DFT results

We ran DD-PBE0 on HSE06 geometries on selenium at the oxygen position in baddeleyite-type HfO2 (charge -1, spin 1/2, on the O site with 3 Hf at a mean 2.08 Å, about C1 symmetry, nucleus: Hf with 7 O at 2.04 to 2.26 Å, 6.71 Å from the atom with the most spin) (remark: hardly checked against measurements for such a metal; the orbital term is left out, and may be large; the isotropic part lacks core polarization) and found that its Hf-177 isotropic HFCC is 7.22 MHz and its ¹⁷⁷Hf anisotropic hyperfine parameter b (A∥ = a + 2b) is 0.08 MHz.